DFT results

According to r2SCAN meta-GGA, an O atom (neighbours Ga at 1.81 Å (which has 2 O), Zn at 1.95 Å (4 O), Zn at 1.96 Å (4 O); 2.84 Å from the defect) at an O vacancy holding one H (charge -1; as H on metal; the missing O was bonded to 2 Ga and 1 Zn; nearest metals Ga at 1.7 Å, Ga at 1.8 Å, Zn at 3.1 Å, Zn at 3.3 Å and In at 3.4 Å) in amorphous InGaZnO4 of low density (5.24 g/cm³) (remark: not checked against measurements; a learned potential made the glass; metals trap two of the electrons, and in HSE06 such forms are almost never as stable as charge +1; without the cell's charged background, about 0.2 eV higher per unit of positive charge; with the core hole its sign may differ) has an initial-state O 1s binding-energy shift (relative to its element's mean in the defect-free film) of -0.34 eV and an initial-state O 1s binding-energy shift (relative to the same atom without the defect) of 0.60 eV.